Formula	Symmetry	Functional	Formation energy from the elements [eV atom⁻¹]
BiMoO3	R3c	r2SCAN+U	-1.62
Mg2MnAl3	R-3m, No. 166	DFT (r2SCAN)	-0.14